Computed values

With r2SCAN+rVV10, we obtain for the reaction SiH2Cl2(g) → SiHCl2* + H* (dissociative adsorption) at neighbouring atoms of two dimers in one row (bare Si and bare Si) on H-terminated Si(001)-(2×1) except at the reaction site (A = 2.36 nm² per surface cell) a d(Si–Si) at the TS (bond formed) of 3.04 angstrom, a d(H–Si) at the TS (bond formed) of 2.16 angstrom, a R(Si-H) in the transition-state geometry, bond broken of 1.52 angstrom and a lower bound on ν<sub>imag</sub> at the transition state of 243 cm-1.